At the ωB97M-V/SMD//B3LYP-D4 level, aqueous acid attack by H3O⁺ on cluster-modeled SiO2 (Si(OH)F2-OSiH3) with hydrolytic Si-O bond rupture (1 extra explicit H2O, 1 M etchant, associative mechanism) (remark: this method missed its lab check; with so few waters the separated reactants lie too high, so the etchant seems too reactive) shows an electronic energy of the post-reaction complex with respect to the separated reactants of -0.1 kJ mol⁻¹. At the ωB97M-V/SMD//B3LYP-D4 level, the aqueous reaction of the HF2⁻ ion with Ti(OSiH3)2(OH)–OSiH3 (a molecular model of titanium silicate) to cleave the Ti–O linkage (microsolvated by 3 extra waters, 1 mol/L etchant, metal binds the entering ligand first) (remark: this method missed its lab check; includes the metal's uptake of water; the metal may hold too few waters; forms with a further bridge, which can be much lower, were left out) shows a ΔE_elec of the reactant complex vs. separated reactants of -82.4 kJ mol⁻¹, an electronic energy change from the isolated reactants to the first TS (titanium–fluorine bond formation and hydrogen transfer) of -62.4 kJ mol⁻¹, an electronic energy ΔE of intermediate 1 (bond unbroken, new ligand other than H₂O on the metal centre) with respect to the free reactants of -116.6 kJ mol⁻¹, an Eel(TS2, Ti–F forming) − Eel(separated reactants) of -80.8 kJ mol⁻¹, an electronic energy ΔE of intermediate 2 measured from the isolated reactants, with the bond retained and a new non-aqua ligand on the metal of -139.1 kJ mol⁻¹ and an electronic energy change from the separated reactants to transition state 3 (hydrogen transfer) of -91.4 kJ mol⁻¹. At the r²SCAN+rVV10 on rev-vdW-DF2 geometries level, an ordered monolayer of C6H6O (R-OH → RO* + H*, R = phenyl, H* on a surface anion) on uncoated rutile-phase GeO2(110) (remark: not checked against measurements; sensitive to the slab's thickness; a small difference, which magnifies errors; at one density or more, protons moved, so the layer isn't quite the equation's product) shows a reaction energy per additional molecule as coverage goes from 3.74 to 4.20 nm⁻² (negative if favourable) of -1.1 eV. According to DFT-PBEsol, Ga_i diffusion in c-BN (path: the lowest for long-range travel, charge +1) (remark: not checked against measurements) has a migration barrier of 4.81 eV. At the PBEsol ΔSCF on r²SCAN+rVV10 geometries level, an Al atom (in AlCl; bonded to Cl, and to 3 N of the surface) of reacted AlCl3 (split into AlCl (on N) and 2 × Cl (on Si)) on bare β-Si3N4(10-10) (coverage 0.76 per nm²) (remark: not checked against measurements; other products may be lower) shows an Al 2p3/2 binding energy shift relative to Al bonded to 3 Cl in gas-phase AlCl3 of -2.34 eV. According to transition-state theory on rev-vdW-DF2//r²SCAN+rVV10, the etch step (*Ge)2(*GeI)GeI + HI(g) → (*Ge)(*GeI)GeI2 + *GeH (HI breaking the Ge-Ge back bond) on Ge(100)-2×1 with the dangling bond of every dimer atom saturated by one I (A_cell = 1.28 nm²) (remark: r2SCAN+rVV10 missed its lab check on barriers; a higher saddle may lie on the way; a lower path may exist) has a log₁₀ of the barrier-crossing rate (s⁻¹ per free site) from the gas phase at 25 °C and 1 Torr of -27.0, a log₁₀ of the barrier-crossing rate (s⁻¹ per free site) from the gas phase at 250 °C and 1 Torr of -14.1, a log₁₀ of the barrier-crossing rate (s⁻¹ per free site) from the gas phase at 600 °C and 1 Torr of -7.1, a decadic logarithm of the barrier-crossing rate constant in s⁻¹ from the adsorbed state at 25 °C of -21.2 and a decadic logarithm of the barrier-crossing rate constant in s⁻¹ from the adsorbed state at 250 °C of -7.1. At the r²SCAN+rVV10 level, a single Ta adatom at a type-A step edge (square microfacet) of Cu(111) (remark: this method missed its lab check on barriers; the adatom is metastable, as it's lower once it enters or rearranges the surface; functionals disagree on its spin) shows a diffusion barrier for hops on the terrace above the step of 0.079 eV, an Ed for hopping along the lower side of the step edge of 0.308 eV, a hopping barrier for interlayer transport down the step, measured from the upper-edge site of 1.077 eV, an Ehrlich–Schwöbel barrier via hopping (saddle-point energy at the step minus that on the terrace) of 1.044 eV, a step-descent barrier by exchange, from the upper step edge of 0.037 eV and an EES (exchange), descent saddle relative to terrace saddle of 0.004 eV. According to harmonic transition-state theory on RPBE//rev-vdW-DF2, HCOOH* → COOH* + H* on Mo(110) already carrying 1.7 × 10¹⁴ C6H6/cm² (slab cell with a surface area of 1.75 nm²) (remark: the barrier may be too high, as the path starts above the reactants' lowest state) has a base-10 logarithm of the forward reaction rate constant in s⁻¹ at 200 °C of 12.6, a base-10 logarithm of the forward reaction rate constant in s⁻¹ at 300 °C of 12.8, a base-10 logarithm of the forward reaction rate constant in s⁻¹ at 400 °C of 12.9 and a log10(k_rev/s⁻¹) at 300 °C, per site at unit coverages of 6.8. According to PBEsol on r²SCAN+rVV10 geometries, La dopant on the Al sublattice at the (10-10)-plane 180° domain wall in wurtzite AlN (inversion boundary IDB* with zigzag structure, defect with q = 0, periodic wall area 185 Å² per defect, wall moved without bending) (remark: not checked against measurements; the path didn't fully converge) has an easier-direction activation barrier for a domain-wall step across the defect of 5.534 eV, a ΔE‡ of the domain-wall step through the defect, harder direction of 5.668 eV, a highest overall energy barrier for domain-wall motion past the defect in the easier direction of 5.666 eV and an overall energy barrier for the domain wall to pass the defect, harder direction of 5.723 eV. According to DFT-HSE06, the Cr_Ga defect in CuAu-type InGaAs2 (chemically ordered alloy, most stable configuration at every charge state) (remark: not checked against measurements) has a (0/-1) charge transition level above the VBM at -1.5% hydrostatic volume change of 0.381 eV, a (0/-1) charge transition level above the VBM at +1.5% hydrostatic volume change of 0.352 eV, a defect level E(0/-1) − Ev, (001) biaxial strain of -2% of 0.371 eV, a defect level E(0/-1) − Ev, (001) biaxial strain of +2% of 0.320 eV, an ε(0/-1) − E_VBM for the lowest-energy orientation under uniaxial stress along tetragonal [100] at -1% strain of 0.362 eV and an ε(0/-1) − E_VBM for the lowest-energy orientation under uniaxial stress along tetragonal [100] at +1% strain of 0.359 eV. At the LAK on r²SCAN+rVV10 geometries level, As-substituted γ-InSe (R3m, 2% As on the Se site, 3.4×10²⁰ cm⁻³) (bulk vdW solid, neutral dopant array, 3-fold In-coordinated site in the lower half of the layer (z), undoped-host lattice parameters from r2SCAN+rVV10, site point group 3m, SOC off) (remark: not checked against measurements; another form is close in energy, and other methods may prefer it) shows a p/NA of 1. According to rev-vdW-DF2, an ordered monolayer of the alcohol C18H38O (R-OH → RO* + ½ H2, R = octadecyl) on unmodified TiN (100) surface (areal density 3.74 nm⁻², 1-molecule supercell) (remark: not checked against measurements) has a reaction energy per molecule relative to the uncoated surface and gas-phase molecules (negative = favorable) of -2.74 eV, an energy change per unit area on reaction of the gas with the uncoated surface (negative if energy is released) of -10.3 eV/nm² and a work function of the surface without the monolayer of 3.20 eV. According to DFT-HSE06, an added O atom (bonded to 2 Si at 1.64 to 1.65 Å with an angle of 136°; 0.7 Å into the Si from the interface) at a Si dangling bond (backed by three Si, a model of the Pb1 centre) with added O (charge 0; spin moment 1 μB; 0.6 Å into the Si from the interface) in a stack of SiO2/Si(001) interface (remark: one small model of the interface; the defect has rebonded away from its first site) has a ground-state IAO charge of O of -0.88 e. According to r²SCAN on r²SCAN+rVV10 geometries, La-doped 180° (010) domain wall (La on the Hf site) in the polar orthorhombic Pca2_1 phase of Hf0.5Zr0.5O2 (tetragonal-preserving, in-register wall, planar cation ordering alternating along c, -1% biaxial strain normal to the polar direction, q=-1, defect at (0, 0, 0) in non-polar parent coordinates, wall area per defect 53 Å², wall migration with each O confined to its cation tetrahedron) (remark: not checked against measurements) has an Eb of the pristine domain wall (same wall area) of 0.116 eV. At the DFT-HSE06 level, Sc on Al's site next to a vacancy of N in wurtzite AlN in P63mc (charge -1, spin 1, about Cs symmetry, nucleus: Al with 3 N at 1.92 to 1.94 Å, 2.87 Å from the atom with the most spin, mean of 2 alike) shows a quadrupole coupling constant CQ(²⁷Al) of -3.30 MHz, a ηQ of 0.74, a Voronoi spin population of the atom of 0.242 electrons, an integrated s spin density inside the atomic PAW sphere of 0.029 electrons, a p-orbital spin population in the atom's PAW sphere of 0.044 electrons and an atomic d spin population ρd (PAW sphere) of 0.012 electrons. According to LAK on r²SCAN geometries, R3m InGaZnO4 with Si substituted for 4% of the Zn atoms (4.9×10²⁰ cm⁻³) (layered Ga/Zn ordering, periodically repeated neutral impurities of Cs symmetry, r2SCAN lattice of the pure host crystal, spin-orbit coupling not included) (remark: not checked against measurements) has an rms electron–impurity matrix element times supercell volume at momentum transfer 0.50 Å⁻¹, 0.80 eV from the band edge of 54 eV Å³. According to r²SCAN-D4/SMD//B3LYP-D4, HF2⁻-induced rupture of the Si–H bond of SiH(OH)2-H in aqueous media (associative pathway, 3 additional explicit waters, etchant concentration 1 mol/L) (remark: this method missed its lab check) has a Gibbs free energy barrier at 25 °C (largest rise from the reactants or any preceding minimum) of 37.4 kJ mol⁻¹ and a log10 of the per-bond transition state theory rate in s⁻¹ at 25 °C in 1 M etchant of 6.2. According to optB88-vdW on rev-vdW-DF2 geometries, an ordered monolayer of the carboxylic acid C7HF5O2 (R-COOH → RCOO* + ½ H2, R = pentafluorophenyl) on bare Ta(110) surface (areal density 3.26 nm⁻², 2-molecule supercell) (remark: this kind of calculation missed its lab check; such changes were mostly too negative; noisy by about 0.05 eV; a carboxylate has bent over, and binds through its carbon too) has a work-function modification Δϕ due to the coating of 0.09 eV. At the ωB97M(2) with measured sublimation enthalpies and rev-vdW-DF2's formation energy of the solid level, the reaction 2 Ni(iPr-amd)2(g) + 7 Al(CH3)3(g) → Ni2Al3(s) + 4 Al(iPr-amd)(CH3)2(g) + 13 CH3(g) (iPr-amd: N,N'-diisopropylacetamidinate) (remark: the same calculation in ωB97M-V missed its lab check) shows a reaction enthalpy at 298 K of 11.33 eV. At the DFT-r2SCAN level, the complex formed by two interstitial carbon atoms in Co in Fm-3m (supercell with 108 lattice sites) (remark: not checked against measurements; r2SCAN overstates cobalt's moment) shows a maximum binding energy among the configurations examined (attraction positive) of 0.158 eV. According to DFT-r2SCAN, GaP (F-43m) with Al on 3.12% of the Ga sites (7.7×10²⁰ cm⁻³) (periodic array of neutral dopants, at the undoped r2SCAN lattice, no spin-orbit coupling) (remark: not checked against measurements) has a conduction band velocity renormalization v/v_undoped at the nominal Fermi level for one electron per dopant (corrected for Brillouin-zone folding) of 1, a retained spectral weight (unfolded conduction band, at the level for 1 electron/dopant) of 99 %, an Al character of the conduction band at the Fermi level corresponding to one electron per dopant of 1.1 % and a site-projected conduction-band weight (replaced atom, before doping, at the level reached with one electron per dopant) of 1.9 %. According to DFT-HSE06, interstitial H near the Si3N4/Si(111) interface (2.4 Å into Si from interface 1, 1 Si bonds at q = +1, 1 Si bonds at q = -1) (remark: one site in one model; one charge is only metastable; this method missed its lab check) has a defect level (+1/0) above EV of silicon of 1.67 eV, an E_CBM(Si) − ε(+1/0) of -0.54 eV, a Fermi level above the amorphous Si3N4 VBM at which charge states +1 and 0 have equal formation energy of 3.14 eV, a (+1/0) charge transition level below the CBM of amorphous Si3N4 of 1.30 eV, a defect level (+1/-1) above EV of silicon of 1.29 eV and an E_CBM(Si) − ε(+1/-1) of -0.17 eV. According to binary-encounter-Bethe (BEB) theory on G0W0 levels//ωB97X-D3(BJ), gaseous Se(SiMe3)2 (name: bis(trimethylsilyl)selenium) (remark: not checked against measurements) has a total electron ionization cross section at 70 eV of 31.4 Å², a total electron ionization cross section at 100 eV of 29.6 Å², a total electron ionization cross section at 200 eV of 22.5 Å², a total electron ionization cross section at 500 eV of 12.8 Å² and a total electron ionization cross section at 1000 eV of 7.62 Å². According to r²SCAN-D4/SMD//B3LYP-D4 with 12 explicit outer waters, the aqueous-phase conversion of [Ga(H2O)6]³⁺ to [Ga(C4H13N3)(H2O)3]³⁺ by uptake of neutral C4H13N3 and loss of 3 H2O (ligand, in any protonation state: diethylenetriamine) (remark: the same calculation in ωB97M-V/SMD missed its lab check; the method's mean absolute error on like measurements is 2.9 log units) has a log10 of the complex formation constant at 25 °C of 14.1.